First-principles data

Formula; Space group; Case; Functional; Calculated E_g [eV]; experiment
ScRhZn2; I4/mmm; on the lattice of ScRhCu2; DFT-PBEsol; 0.00; -
LiNi; R-3m; -; SCAN; 0.00; -
GaAl4PAs4; Imm2; at 6 GPa; DFT-PBEsol; 1.20; -
stannite Cu2CdSiTe4; I-42m; +3% biaxial strain in the (110) plane, other dimensions held; HISS+SOC; 1.24; -
Sc3PdAl3Si2; P-62m; -; hybrid DFT (HSE06); 0.00; -
LaZrBiO6; P312; -; DFT-PBEsol; 1.89; -
Ga3P2As; Pmn21; -; DFT-PBEsol; 1.20; -
FeCuC5N6O; I4mm; +2.4% biaxial strain in the (001) plane, other dimensions held; hybrid DFT (HSE06); 4.02; -
SnPtSe4; Imma; -; r2SCAN0; 1.87; -
Mg2CdZn2O5; Imm2; -; hybrid DFT (HSE06); 2.60; -
zinc-blende AlAs; F-43m; +3% uniaxial strain along [110], other dimensions held; WC; 1.21; unstrained AlAs (F-43m): band gap = 2.13 eV (indirect)
Li4SrSb2; R-3m; +3% shear strain between [1-100] and [0001]; DFT (r2SCAN); 0.96; -